Calculations on the 121Sb Mössbauer resonance in Au3Ge2Sb2 [C2/m] with DFT-r2SCAN yield a δ(Sb) relative to InSb of -2.92 mm/s, a Sb quadrupole interaction eQV_zz of -3.71 mm/s, an electric field gradient (EFG) V_zz at antimony nuclei of 8.46 ×10²¹ V/m² and an EFG asymmetry parameter η at the Sb site of 0.16.